Computed values

| compound | theory | remark | rate per path of descending the step by a hop (25 °C) [s⁻¹] | rate per path of descending the step by a hop (100 °C) [s⁻¹] | rate per path of descending the step by a hop (250 °C) [s⁻¹] | rate per path of descending the step by a hop (400 °C) [s⁻¹] |
|---|---|---|---|---|---|---|
| single Bi adatom at an A step (with a square microfacet) of Pt(111) | transition-state theory on r2SCAN+rVV10 with PBEsol's prefactor | this method missed its lab check on barriers; the slab's magnetism may be an artefact | 430 | 36000 | 5.4e+06 | 8.8e+07 |
| single Cr adatom at an A step (with a square microfacet) of Cu(111) | transition-state theory on PBEsol with r2SCAN+rVV10's prefactor | the same calculation in r2SCAN+rVV10 missed its lab check on barriers | 27 | 4100 | 1.2e+06 | 2.9e+07 |
| Zr/Rh(111) (single adatom, B step, triangular microfacet) | transition-state theory on PBEsol | the same calculation in r2SCAN+rVV10 missed its lab check on barriers | 0.00015 | 0.26 | 1300 | 140000 |
| single Mn adatom at an A step (with a square microfacet) of Al(111) | transition-state theory on r2SCAN+rVV10 | this method missed its lab check on barriers; the adatom is metastable, as it's lower once it enters or rearranges the surface | 820000 | 1.7e+07 | 5.1e+08 | 3.4e+09 |
| a single Ni adatom at a B step (with a triangular microfacet) of Co(0001) | transition-state theory on r2SCAN+rVV10 with RPBE's prefactor | this method missed its lab check on barriers | 17 | 2900 | 1e+06 | 2.7e+07 |
| a single W adatom at a B step (with a triangular microfacet) of Re(0001) | transition-state theory on r2SCAN+rVV10 | this method missed its lab check on barriers | 1.7e-16 | 8e-11 | 0.00023 | 0.90 |
| single Ti adatom at an A step (with a square microfacet) of Os(0001) | transition-state theory on RPBE with r2SCAN+rVV10's prefactor | the same calculation in r2SCAN+rVV10 missed its lab check on barriers | 150 | 19000 | 4.7e+06 | 1e+08 |